rev-vdW-DF2 run on ZnSn₇O₈ in Cm, monoclinic, +1% uniaxial strain parallel to [100] finished: average volume per atom = 17.2 A^3/atom
PBE run on NiCo₇Fe₈ in P4/mmm, tetragonal, (001) biaxial strain, ε = -2% finished: average volume per atom = 11.4 A^3/atom
LDA run on Ni₆FeMn in P4/mmm, tetragonal, +3% uniaxial strain parallel to [001] finished: average volume per atom = 10.4 A^3/atom
PBEsol run on TaYO₄ in Pmn2₁, orthorhombic finished: lowest Γ-point phonon frequency excluding acoustic modes (imaginary reported as negative) = 18.91 cm⁻¹
r2SCAN run on Ru2PS in Pmm2 finished: density of states within about 0.2 eV of the Fermi energy = 0.552 states/eV per atom, average Fermi velocity = 3.451 10⁵ m/s
PBEsol run on kesterite SnNiCu₂S₄, (001) biaxial strain, ε = -2.25% finished: strain along the (001) plane normal = 3.115 %
PBE+D3(BJ) run on SnVS₄ in P3m1, trigonal finished: a-axis length = 3.473 angstrom, cell parameter along the c axis = 11.40 angstrom, theoretical density = 4.152 g/cc, mean distance to the closest neighbouring atom = 2.470 angstrom
MS2 run on NiAs-type CrTe (remark: not the ground state) finished: density of states within about 0.2 eV of the Fermi energy = 1.225 states/eV per atom, maximum atom-resolved spin moment = 3.224 μB [observed: ordered moment = 2.45 μB (NiAs type, for Cr)]
PBE run on MnPBr in Pca2₁, orthorhombic, FM ordering finished: formation energy per atom = -0.13 eV per atom
PBEsol run on LiFeZr2O6 in Amm2 (remark: not the ground state) finished: maximum atom-resolved spin moment = 3.521 μB
PBEsol run on Cu₄Co in P1̄, triclinic finished: a-axis length = 3.561 angstrom, lattice parameter b = 4.333 angstrom, cell parameter along the c axis = 4.339 angstrom, theoretical density = 9.330 g/cc, mean distance to the closest neighbouring atom = 2.495 angstrom
PET-OMat-S (machine-learned potential) run on Mn₂Cu₂AsSb in P4mm, tetragonal finished: average volume per atom = 16.2 A^3/atom
MACE-MPA-0+D3(BJ) (machine-learned potential) run on SI2 in P42/mnm finished: elastic constant C11 = 0.11 GPa, elastic constant C12 = 14.08 GPa, elastic constant C13 = 0.73 GPa, elastic constant C33 = 55.84 GPa, elastic constant C44 = 1.51 GPa
optB88-vdW run on ReTiS₄ in P6̄m2, hexagonal, external pressure of 6 GPa finished: density of states within about 0.2 eV of the Fermi energy = 0.873 states/eV per atom
r2SCAN run on ThSbSe in P4/nmm, tetragonal (remark: without LO-TO splitting) finished: highest phonon wavenumber at q = 0 (without LO–TO splitting) = 169 cm⁻¹
PBE run on MgGaInO₄ in R3m, rhombohedral finished: formation energy per atom = -2.01 eV per atom
LDA run on GeSn₄C in Imm2, orthorhombic finished: formation energy per atom = 0.60 eV per atom
PBE run on YScAlN3 in Imm2 (remark: doubtful) finished: electron effective mass m* = 0.29 m_e
MACE-MPA-0 (machine-learned potential) run on ReMoS₄, 2D sheet, +1.5% in-plane biaxial strain finished: E_strained − E_unstrained = 8.376 meV atom⁻¹, average in-plane stress (tensile positive) = 2.884 N/m
PBEsol run on GeSi₂N₄ in P2₁/m, monoclinic finished: total (electronic + ionic) dielectric constant = 8.7
r2SCAN run on Cd₂AsH in P4/mmm, tetragonal finished: formation energy per atom = 0.14 eV per atom
SevenNet-0 (machine-learned potential) run on In2SiF6 in Fm-3m finished: formation energy per atom = -2.50 eV per atom
r2SCAN+D4 run on AsF₅ in I4/m, tetragonal, +1.6% (001) biaxial strain, out-of-plane dimension fixed finished: E_strained − E_unstrained = 0.476 meV atom⁻¹, average in-plane stress (tensile positive) = 0.353 GPa
PBEsol run on Al₄PSb₂As in Pm, monoclinic finished: electron effective mass m* = 0.34 m_e
r2SCAN run on SiO₂ in P4₁2₁2, tetragonal, external pressure of 5 GPa finished: theoretical bandgap energy = 6.49 eV [observed: SiO2 (phase not stated) at ambient pressure: band gap = 8.95 eV]
PBE+D3(BJ) run on Hf₃SSe₅ in P3m1, trigonal, external pressure of 2 GPa finished: average volume per atom = 22.6 A^3/atom
HSEsol run on ordered AlAs₀.₅Sb₀.₅ in Cm, monoclinic, Cm ordering, 44% unlike pairs (remark: doubtful: it includes the strain energy of another functional's geometry) finished: E_rel (reference: Cm ordering, 61% unlike pairs) = 9.586 meV atom⁻¹
PBEsol run on CaSnO3 in R-3, at 6 GPa finished: volumetric change = -4.186 %
AM05 run on Ni₃Si in Pm3̄m, cubic, +2% (001) biaxial strain, out-of-plane dimension fixed finished: average Fermi velocity = 1.628 10⁵ m/s, E_strained − E_unstrained = 13.84 meV atom⁻¹, average in-plane stress (tensile positive) = 10.14 GPa
SevenNet-l3i5 (machine-learned potential) run on CdGeTi2O6 in R3 finished: formation energy per atom = -2.23 eV per atom
PBEsol run on MoFe₇ in Im3̄m, cubic (remark: doubtful) finished: net spin moment = 1.74 Bohr magnetons per atom
PBE+D3(BJ) run on SnZnO2 in P4mm finished: a-axis length = 3.912 angstrom, cell parameter along the c axis = 16.69 angstrom, theoretical density = 5.620 g/cc, mean distance to the closest neighbouring atom = 2.105 angstrom, minimum first-shell distance around Zn = 1.991 angstrom, longest Zn–neighbour distance in the first coordination sphere = 2.031 angstrom